DFT results

Within PBE0-D3(BJ)/SMD//B3LYP-D4, the aqueous cleavage of the Si-N bond of Si(NH2)2(OH)-NHSiH3 (a cluster model of silicon nitride) by acetic acid (3 further explicit waters, etchant at 1 mol/L, associative path) (remark: this method missed its lab check) is found to have a Gibbs energy of the seventh transition state relative to the separated reactants (Si-N breaks, 25 °C) of 17.4 kJ/mol and a Gibbs free energy change from the separated reactants to the product complex at 25 °C of -49.7 kJ/mol.